Calculated properties

Crystal, Space group, Theory, Calculated TASK lowest direct band gap minus fundamental band gap [eV]
B3 aluminium antimonide, -, TASK, 0.85
Sr4LaO(BO3)3, Cm, TASK, 0.00
CuAlGeS4, "I-4, no. 82", TASK, 0.24
Ba2ZnO3, "C2/c, no. 15", TASK, 0.01
SiTe (silicon monotelluride), "Cmc2_1, no. 36", TASK, 0.14
Zn2GeTe4, "I-42m, no. 121", TASK, 0.50
LuSbO4, "P2_1/c, no. 14", TASK, 0.06
Ga2AlN3, "Cmc2_1, no. 36", TASK, 0.00
CuHg2InS4, "I-42m, no. 121", TASK, 0.00
SrNb6O16, "Amm2, no. 38", TASK, 0.68
Sr2Zn3As2O2, "I4/mmm, no. 139", TASK, 0.05
AgMg2InS4, "Pmn2_1, no. 31", TASK, 0.00
CuHg2GaS4, "I-4, no. 82", TASK, 0.00
ordered Mg0.4Cd0.6Se, "I-4m2, no. 119", TASK, 0.00
Rb2SnAs2, "Ibam, no. 72", TASK, 0.11
Be2Si2As3P, "C2, no. 5", TASK, 0.10
CuGaSnSe4, "I-4, no. 82", TASK, 0.00
SnV4O12, "C2, no. 5", TASK, 0.06
Sr2P2S6, "P2_1/c, no. 14", TASK, 0.00
ordered Mg0.2Zn0.8Te, "P3m1, no. 156", TASK, 0.00
CaMg2N2 (calcium magnesium nitride), "P-3m1, no. 164", TASK, 0.14
monoclinic scandium oxide fluoride, -, TASK, 0.10
Y3GaS6, "R3, no. 146", TASK, 0.22
chalcopyrite copper aluminium disulphide, -, TASK, 0.00
Rb5O2F, "Cmcm, no. 63", TASK, 0.03
Ag2BeGeS4, "I-4, no. 82", TASK, 0.03
I-Cu2WS4, I-42m, TASK, 0.27
CuIn3Sb2Te2, P-4m2, TASK, 0.00
Sr2GeSe2S2, "Ama2, no. 40", TASK, 0.00
Ga2TeS2, "I4_1md, no. 109", TASK, 0.14
AgMg2GaS4, "Pmn2_1, no. 31", TASK, 0.01
RbAgHfSe3, P21/m, TASK, 0.08